Calculated properties

protonolysis reaction TaF5(g) + HI(g) → TaF4I(g) + HF(g)
functional: transition-state theory with Eckart tunneling on CCSD(T)//ωB97X-D3(BJ)
remark: the same calculation in ωB97M-V missed its lab check on rates; its basis overbinds saddles with such heavy atoms, so the barrier is probably too low
log10(k∞/cm³ molecule⁻¹ s⁻¹) at 100 °C: -18.5
log10(k∞/cm³ molecule⁻¹ s⁻¹) at 200 °C: -17.3
log10(k∞/cm³ molecule⁻¹ s⁻¹) at 300 °C: -16.5
log10(k∞/cm³ molecule⁻¹ s⁻¹) at 400 °C: -15.9

the gas-phase reaction Al(CH3CH(CH2)CH3)I2 → Al(CH3)I2 + CH3CHCH2
functional: transition-state theory on CCSD(T)//PBE0-D3(BJ) with Lindemann falloff
remark: the same calculation in ωB97M-V missed its lab check on main-group rates
log10 of the rate coefficient in s⁻¹ at 300 °C with N2 as bath gas at 100 Pa: -1.4

C1 (CaF2-type) CoSi2 with W substituted on Si sites at the Σ11 (113)[1-10] symmetric tilt grain boundary, areal solute density 1/0.94 nm⁻²
functional: PBEsol
remark: not checked against measurements; the fracture surfaces are metastable
Rice-Wang embrittlement energy per solute atom, signed negative for embrittlers and positive for cohesion enhancers, solute at its lowest-energy site on either fracture surface: -0.40 eV

amorphous In-Zn oxide (In:Zn = 1:3), O atom (bonded to 1 In and 3 Zn; 3.04 Å from the defect) at interstitial H (charge +1; as a hydroxyl; nearest metals Zn at 2.1 Å, Zn at 2.4 Å, In at 2.6 Å, In at 2.7 Å and Zn at 2.7 Å)
functional: r2SCAN
remark: not checked against measurements; a learned potential made the glass; includes a lasting rearrangement of the glass; without the cell's charged background, about 0.2 eV higher per unit of positive charge; with the core hole its sign may differ
initial-state O 1s core-level shift (CLS) from the mean O binding energy in the defect-free film: 0.35 eV
initial-state O 1s core-level shift (CLS) from the same atom's binding energy in the pristine structure: -0.09 eV

silicon (Si), Ta_Si, charge -1, spin 1, about Td symmetry, nucleus: Si with 3 Si at 2.34 Å and 1 Ta at 2.49 Å, 2.49 Å from the atom with the most spin, mean of 4 alike
functional: HSE06
N↑ − N↓ in the atom's Voronoi cell: 0.061 electrons
PAW-sphere s spin population of the atom: -0.006 electrons
p-orbital spin population in the atom's PAW sphere: -0.014 electrons
Nd↑ − Nd↓ in the atom's PAW sphere: 0.012 electrons

amorphous indium gallium oxide with an atomic In:Ga ratio of 1:5, O atom (bonded to 1 In and 3 Ga; 2.61 Å from the defect) at an O vacancy holding one H (charge +1; as H on metal; the missing O was bonded to 1 In and 2 Ga; nearest metals Ga at 1.8 Å, In at 2.2 Å, Ga at 2.3 Å, Ga at 3.4 Å and Ga at 3.7 Å)
functional: LAK on r2SCAN geometries
remark: such values missed their lab check; a learned potential made the glass
electric quadrupole coupling constant C_Q of the O-17 nucleus: 2.22 MHz

low-k organosilicate glass (SiCOH) with a 2:3 CH3:Si ratio (Si27C18O45H54 supercell), reaction Si-O + HF → Si-F + H-O of one molecule with one Si-O bond, a single 1.64 Å bond, picked for its low TS energy, between the attacked Si (bound to 3 O, 1 C) and the leaving O (bound to 2 Si, bond angle 127°)
functional: PBE0-D3(BJ) on r2SCAN+rVV10 geometries
remark: the glass is a bond-switching model
calculated supercell bandgap at the Γ point prior to insertion of the molecule: 7.88 eV
calculated Eg (supercell, Γ, pre-reaction complex): 7.84 eV
calculated HOMO–LUMO gap of the transition-state cell at Γ: 7.87 eV
calculated Eg(Γ) of the product cell: 7.80 eV

Ag3O in P-31m
functional: r2SCAN + Boltzmann transport with electron-phonon scattering
remark: this method missed its lab check; it has a gap, or nearly one, in some functional, so may be no metal
ρa(295 K), phonon-limited: 67.8 μΩ·cm
electron-phonon resistivity at 295 K along [001]: 42.7 μΩ·cm
phonon-limited ρ (295 K, from direction-averaged σ): 56.7 μΩ·cm
phonon-limited electron mean free path at 295 K, calculated as ρλ divided by the phonon-limited resistivity: 11.0 nm

clean Mo(110) surface, (cyclopentadienyl)tris(dimethylamido)hafnium adsorbed, cell footprint 1.12 nm²
functional: transition-state theory on rev-vdW-DF2//r2SCAN+rVV10
remark: this method missed its lab check on desorption
Arrhenius activation energy for molecular desorption (250 °C): 2.89 eV
log10[k_des,mol (s⁻¹)] at 150 °C: -11.1
log10[k_des,mol (s⁻¹)] at 250 °C: -4.5
log10[k_des,mol (s⁻¹)] at 350 °C: 0.0
log10[k_des,mol (s⁻¹)] at 450 °C: 3.2

Rh(C2H5)(PF3)2 + H → Rh(PF3)2 + C2H6 reaction with all species adsorbed on Al/Rh-terminated RhAl(110)
functional: optB88-vdW//rev-vdW-DF2
remark: the same calculation in rev-vdW-DF2 missed its lab check
barrier height from the separately adsorbed reactants: 0.41 eV

SiClI3(a) → SiClI2(a) + I(a) on the Si-terminated (110) face of Mo3Si
functional: rev-vdW-DF2
remark: not checked against measurements
energy change of the surface reaction, each species adsorbed on its own: -0.56 eV

single Cu adatom at a close-packed step of Ir(100)
functional: transition-state theory on PBEsol with r2SCAN+rVV10's prefactor
remark: the same calculation in r2SCAN+rVV10 missed its lab check on barriers
Γ_hop per path for step descent at 25 °C: 0.00028 s⁻¹
Γ_hop per path for step descent at 100 °C: 0.49 s⁻¹
Γ_hop per path for step descent at 250 °C: 2400 s⁻¹
Γ_hop per path for step descent at 400 °C: 270000 s⁻¹

Ir_Mo in a-MoN, averaged over sites
functional: r2SCAN
remark: a learned potential made the glass
net Bader charge of Ir: 0.40 e
Bader region volume of the Ir atom: 15.2 Å3
Ir magmom: 0.0 μ_B
first-neighbour distance of the Ir atom: 2.04 Å

a-InGaZnO4 cooled at a rate of 3 × 10¹² K/s, O atom (neighbours Zn at 2.03 Å (which has 4 O), In at 2.12 Å (6 O), In at 2.26 Å (6 O), In at 2.42 Å (5 O); 3.22 Å from the defect) at interstitial H (charge -1; as H on metal; nearest metals In at 1.8 Å, Zn at 1.9 Å, Zn at 2.1 Å, Zn at 2.3 Å and In at 3.2 Å)
functional: HSE06 ΔSCF on r2SCAN geometries
remark: not checked against measurements; a learned potential made the glass; usually not the lowest form at this charge; includes a lasting rearrangement of the glass; without the cell's charged background, about 0.2 eV higher per unit of positive charge
O 1s chemical shift in binding energy, referenced to the average of all O sites in the defect-free film: -0.23 eV

ZrO2 (polar orthorhombic, Pca2_1) co-doped with Y on 6.25% and Si on 3.12% of cation sites, with charge-compensating vacancies on 1.56% of the O sublattice, stress-free, single Zr29Y2SiO63 special quasirandom structure, lowest-barrier path found without constraints for polarization reversal in 32 formula units
functional: HSE06 on r2SCAN+rVV10 geometries
remark: not checked against measurements; its saddle is one of uniform reversal
polarisation switching barrier: 38.4 meV per formula unit

GaN(0001) slab with its topmost Ga atoms present as 75% Ga–OH and 25% Ga–H2O, band of the O-H stretch of hydrogen-bonded OH2 bonded to Ga (the 4th highest in wavenumber of 5 such; 2 modes per cell), cell covering 1.0 square nanometres
functional: PBEsol
remark: not checked against measurements; the slab has an unscreened polarization field
integrated IR absorption intensity per cell, polarised along the surface normal: 1.8 km/mol

gas-phase oxidative addition MoCp(CO)(NO) + CH3CH2I → Mo(C2H5)CpI(CO)(NO)
functional: ωB97X-D3(BJ) (ωB97X-V for some structures)
reaction entropy ΔSr (298 K, 1 bar): -190.0 J/(mol K)
ΔZPE_rxn: 6.8 kJ/mol

isolated neutral He–Mg diatomic system, energies in the center-of-mass system, collision at zero impact parameter, lowest state found
functional: scalar-relativistic MP2
remark: not checked against measurements
internuclear separation at closest approach for E = 1 eV: 1.841 Å
internuclear separation at closest approach for E = 3 eV: 1.361 Å
internuclear separation at closest approach for E = 10 eV: 1.021 Å
internuclear separation at closest approach for E = 30 eV: 0.768 Å
internuclear separation at closest approach for E = 100 eV: 0.4973 Å
internuclear separation at closest approach for E = 300 eV: 0.2864 Å

SiCl2* dissociation to SiCl* + Cl* over the Ru/Si-terminated CsCl-type RuSi(110) slab
functional: rev-vdW-DF2
remark: not checked against measurements
energy change of the surface reaction, each species adsorbed on its own: 0.42 eV

SnRhY in P-62m, structure optimized with r2SCAN
functional: LAK + Boltzmann transport with a constant mean free path
remark: not checked against measurements
transverse ordinary magnetoresistance Δρ/ρ0 (three-axis mean, B × mean free path = 100 T·nm): 1.2 %
transverse ordinary magnetoresistance Δρ/ρ0 (three-axis mean, B × mean free path = 1000 T·nm): 33 %
relative resistivity change from orbital motion in a longitudinal magnetic field, averaged over three axes at Bℓ = 100 T nm: 0.49 %
relative resistivity change from orbital motion in a longitudinal magnetic field, averaged over three axes at Bℓ = 1000 T nm: 11 %

amorphous InGaZnO_x (In/Ga/Zn molar ratio 1/3/2), Ga atom (neighbours O at 1.83, 1.83 and 1.84 Å; H at 1.68 Å; nearest metal Ga at 2.93 Å; 1.68 Å from the defect) at an O vacancy holding one H (charge -1; as H on metal; the missing O was bonded to 1 In and 2 Ga; nearest metals Ga at 1.8 Å, Ga at 2.0 Å, Ga at 2.8 Å, In at 3.0 Å and Zn at 3.3 Å)
functional: HSE06 ΔSCF on r2SCAN geometries
remark: not checked against measurements; a learned potential made the glass; metals trap two of the electrons, and in HSE06 such forms are almost never as stable as charge +1; includes a lasting rearrangement of the glass; without the cell's charged background, about 0.2 eV higher per unit of positive charge
Ga 2p chemical shift in binding energy, referenced to the average of all Ga sites in the defect-free film: 0.11 eV

4H-silicon carbide, Mg_Si, k configuration on the Si sublattice, M(q = +1) = 3 μ_B, M(q = 0) = 2 μ_B
functional: r2SCAN
remark: such barriers missed their lab check, and real ones can be far lower
classical hole trapping barrier from configuration-coordinate potential energy curves, defect charge 0 before capture: 0.04 eV
activation barrier for capture of a hole at charge 0, Marcus model: 0.04 eV

Ti substituting for Al at the Σ5 (210)[001] symmetric tilt grain boundary in L12 Al3Sc, 2.68 solute atoms per nm²
functional: r2SCAN
minimum Ti-Al distance: 2.75 Å
minimum Ti-Sc distance: 2.96 Å
additional expansion perpendicular to the boundary plane vs. the clean boundary: 0.06 Å

an isolated pair of neutral Y and Bi atoms, lowest electronic state found, relative to the separate atoms
functional: scalar-relativistic ωB97M-V
remark: not checked against measurements
interaction energy at a separation of 0.35 Å: 10899.7 eV
interaction energy at a separation of 0.4 Å: 7515.1 eV
interaction energy at a separation of 0.45 Å: 5270.8 eV
interaction energy at a separation of 0.5 Å: 3779.8 eV
interaction energy at a separation of 0.6 Å: 2091.9 eV
interaction energy at a separation of 0.7 Å: 1236.1 eV